Calculated properties

Q: What does PBEsol give for the (11-20) surface of HfMoN2 in P-6m2 (7.4 Å film)?
A: The mean distance to the nearest neighbour is 2.092 Å, the distance between the film's outermost nuclei is 6.029 Å and the shortest distance between two atoms is 2.016 Å.